Formula & Symmetry & System & Method & Volume [Å³/atom] \\
\hline
CrMo3 & Fm-3m & pressure: 5 GPa & optB88-vdW & 14.6 \\